Simulation summary

rhombohedral SrLa2NbO6 (space group R-3, rhombohedral) by PBEsol => volume per atom 15.1 Å3/atom
tetragonal Pd4Ni3Ga (space group I4/mmm, tetragonal) by LDA (remark: doubtful: it includes the strain energy of another functional's geometry) => formation energy per atom -0.18 eV per atom
orthorhombic Cs3AuGe4 (space group Pmmn, orthorhombic), ε_biax = +1.2% in the (001) plane by r2SCAN => computed E_g 1.09 eV
cubic Cu6SnMoS8 (space group F-43m, cubic), pressurized to 2 GPa by HSE06 => computed smallest direct gap 1.896 eV, directional harmonic mean hole mass ⟨1/m_h*⟩⁻¹ 0.586 mₑ
tetragonal ordered TaW0.2Mo0.8 (space group P4/mmm, tetragonal) by HSE06 => incompressibility 251 GPa
orthorhombic Sr4Al5Sn (space group Amm2, orthorhombic) by PBEsol => electronic DOS in a window of about ±0.2 eV centered on the Fermi energy 0.565 states/eV per atom
triclinic C13H6S12 (space group P-1, triclinic), pressurized to 0.5 GPa by r2SCAN+D4 => directional harmonic mean hole mass ⟨1/m_h*⟩⁻¹ 1.114 mₑ
CaLaY2Te4 (space group P2/m) by r2SCAN => a 7.715 Å, length of lattice vector b 4.431 Å, lattice parameter c 7.725 Å, volumetric mass density 5.777 g/cm^3, average distance from each atom to its closest neighbor 3.112 Å
tetragonal Ti2Cu3 (space group I4/mmm, tetragonal), [001]–[100] shear strain: +0.75% by r2SCAN (remark: doubtful) => elastic strain energy 0.184 meV atom⁻¹, τ 0.575 GPa
Mg3CdSn2O6 (space group P4mm) by HSE06 => computed smallest direct gap 2.156 eV
RuNi2Cu2Al5 (space group P4mm) by PBEsol => formation energy per atom -0.51 eV per atom
rhombohedral ordered GaTe0.25Se0.75 (space group R3m, rhombohedral) by LDA (remark: doubtful: it includes the strain energy of another functional's geometry) => total-energy difference E − E(ordered Pm) -4.556 meV atom⁻¹